{"formula": "Ni1 Si2", "sg": "Fm-3m", "case": "cubic fluorite phase, [100] tensile loading, zero lateral and shear stresses", "xc": "r²SCAN", "volumetric strain at a tensile strain of 1% [%]": 0.2, "volumetric strain at a tensile strain of 2.5% [%]": 0.5, "volumetric strain at a tensile strain of 5% [%]": 1.0, "volumetric strain at a tensile strain of 7.5% [%]": 1.7, "volumetric strain at a tensile strain of 10% [%]": 2.6, "volumetric strain at a tensile strain of 12.5% [%]": 3.5}